reduced-density amorphous InGaZnO$_{4}$ (ρ = 5.24 g cm⁻³), In atom (neighbours O at 2.02, 2.09, 2.12, 2.19 and 2.21 Å; nearest metal In at 3.17 Å; 4.44 Å from the defect) at an O vacancy holding one H (charge 0; as H on metal; the missing O was bonded to 1 In and 2 Zn; nearest metals Zn at 1.6 Å, Zn at 2.0 Å, In at 2.1 Å, Zn at 3.8 Å and In at 4.0 Å) by r2SCAN (remark: a learned potential made the glass; it may ionize in a larger cell; this form is never the stable one in HSE06) => s-like net spin within the atom's PAW radius 0.005 electrons, on-site p spin magnetisation within the PAW radius 0.000 electrons, d contribution to the atomic spin moment inside the PAW sphere 0.001 electrons
first transition state in the aqueous cleavage of the Hf-N bond of HfF3-NH2 (a cluster model of the oxidised surface of a nitride of Hf) by HF with H3O⁺, 3 further explicit waters, etchant at 1 mol/L, its parts already together, a path on which the metal first binds the new group; at this point: Hf-F forms and H transfer by ωB97M-V/SMD//B3LYP-D4 => WBI of the Hf–N bond to the leaving group 0.42, IAO partial charge of the central Hf 1.85 e, IAO partial charge of the leaving nitrogen atom -0.77 e, Wiberg bond index of the forming Hf–F bond 0.12
fluorinated anatase TiO$_{2}$(101) bearing F at 5.2 terminal and 5.2 bridging sites per nm², surface Ti atom (bonded to 2 F and 3 O, and to 2 O of the adsorbate; 1.0 Å below the adsorbate-free surface's top heavy atom) beside intact adsorbed acetylacetone (enol), θ = 0.86 nm⁻² by r2SCAN ΔSCF on r2SCAN+rVV10 geometries (remark: its lab check passed, but had no case like this; its calibration, in a metal, may not carry over; a bond of the surface opens; less sure, as electrons probably drifted into a level that the hole pulls down; functionals disagree widely; less sure for a transition metal in a compound) => E$_{B}$(Ti 2p3/2) (adsorbate-free surface E$_{vac}$ = 0, calibrated to one experimental line) 465.92 eV
Pt$_{2}$Al$_{3}$ [P-3m1] by PBEsol on rescaled r2SCAN geometries (remark: not checked against measurements) => bulk Sharvin conductance per unit area in the [1-100] direction at 300 K 0.486 ×10¹⁵ S/m²